| compound | case | method | remark | Zr 3d5/2 chemical shift referenced to the substrate's own Zr 3d5/2 line [eV] |
|---|---|---|---|---|
| OH-terminated m-ZrO₂(1̄11) (4.5 bridging OH nm⁻²) | surface Zr atom (bonded to 6 O and H; 1.3 Å below the adsorbate-free surface's top heavy atom) beside the adsorbed product of the step O-H* + SiH2Cl2 → O-SiH2Cl* + HCl, coverage 0.75 per nm² | HSE06 ΔSCF on r²SCAN+rVV10 geometries | its lab check passed, but had no case like this; the product may have lower forms; less sure for a transition metal in a compound | 0.13 |